First-principles data

crystal  space group  case  theory  remark  result  experimental value
monoclinic ordered Hf₀.₅Zr₀.₅O₂  Pc  (010) facet, 5.3 Å thick layer  RPBE  doubtful: it includes the strain energy of another functional's geometry  surface energy 0.75 J/m2  -
NiZnAl4  I422  -  PBE  -  N(E) within ~0.4 eV of EF 0.372 states/eV per atom  -
trigonal AlIr₂Si₂  P3̄m1  -  PBE  doubtful: it includes the strain energy of another functional's geometry  formation energy -0.59 eV per atom  -
In3Ga3Al2N8  Pm  -  PBE  -  average distance from Ga to its 4 nearest neighbors 1.988 Å; average distance from In to its 4 nearest neighbors 2.156 Å  -
rhombohedral ordered LiTa₀.₅Nb₀.₅O₃  R3̄  -  HSE06@PBE  -  calculated lowest direct bandgap 4.844 eV  -
tetragonal Ca₂CuO₂Cl₂ (CCOC)  I4/mmm  -  r2SCAN  -  N(E) within ~0.2 eV of EF 0.117 states/eV per atom  -
ε-cobalt monosilicide  -  -  SevenNet-0+D3(BJ) (machine-learned potential)  -  average volume per atom 10.5 Å^3/atom  -
Cd2SSe  R-3m  (11-20) surface, 4.0 Å film  PBEsol  -  electron affinity 4.33 eV  -
tetragonal ZrCo₂Si₂  I4/mmm  (100) facet, 5.6 Å thick layer  MACE-MPA-0 (machine-learned potential)  -  surface energy 2.37 J/m2  -
rhombohedral GeCrTe₃  R3̄  free-standing 2D crystal, 2L  LDA+U  -  VBM depth below vacuum 5.12 eV  -
tetragonal RuNi  P4/mmm  (110) facet, 9.0 Å thick layer  PBEsol  -  surface energy 2.95 J/m2  -
antifluorite disodium telluride  -  (110) facet, 15.5 Å thick layer  PET-OMat-S (machine-learned potential)  -  surface energy 0.26 J/m2  -
monoclinic ordered Ga₁.₅Al₁.₅N₂P  Cm  -  PBE  doubtful: it includes the strain energy of another functional's geometry  formation energy -0.51 eV per atom  -
monoclinic ordered W₀.₅Mo₀.₅GeSi  C2/m  (110) facet, 9.0 Å thick layer  r2SCAN  -  workfunction 5.00 eV  -
orthorhombic NiPtSi₂  Pmn2₁  -  vdW-DF2  -  N(E) within ~0.4 eV of EF 0.269 states/eV per atom  -
trigonal CuPtCo  P3m1  Ru dopant on a Co site, 11.1% Ru substitution  PBEsol  -  N(E) within ~0.4 eV of EF 1.016 states/eV per atom; degree of spin polarisation around EF -50.40 %; net spin magnetisation per cell 16.42 μ_B; maximum atom-resolved spin moment 1.763 μ_B  -
AlN  -  (110) film, about 9 Å thick  r2SCAN  -  electron affinity 3.29 eV  -
monoclinic ordered MgSn₀.₅Ge₀.₅O₃  Cm  -  PBEsol  -  average volume per atom 11.8 Å^3/atom  -
Al5P4As  R3m  -  PET-OMat-S (machine-learned potential)  -  average volume per atom 21.4 Å^3/atom  -
monoclinic GeSe₂ (germanium(IV) selenide)  C2/c  -  r2SCAN+D3(BJ)  -  lattice parameter a 8.102 Å; unit cell dimension b 9.375 Å; lattice constant c 6.153 Å; volumetric mass density 4.386 g/cm^3; ⟨dNN⟩ 2.371 Å; average distance from Ge to its 4 nearest neighbors 2.371 Å  GeSe2 (amorphous): density 4.16 g/cm³ (293 K)
GaAs (gallium(III) arsenide)  -  Sn dopant on a Ga site, 1 out of 16  PBE  -  lattice parameter a 5.816 Å; mean distance between the dopant and its 4 nearest neighbours 2.670 Å; relative variation of the volume per atom 2.535 %  -
trigonal GeSSe  P3m1  free-standing 2D crystal, 2L  HSE06  doubtful: the step to a band edge, which was taken from another method's bands, may not hold here  electron affinity 5.90 eV  -
tetragonal La₂Sb  I4/mmm  As dopant on a Sb site, 1 out of 10  PET-OMAD-S (machine-learned potential)  -  substitution energy -0.35 eV  -
Ti2NbN3  I4/mmm  (001) surface, 12.8 Å film  PBE  -  workfunction 3.18 eV  -